YZrSb (I4/mmm, #139) was studied in r2SCAN+rVV10 (remark: the magnetic order is undecided), where its net moment equals 0.1 μB/atom.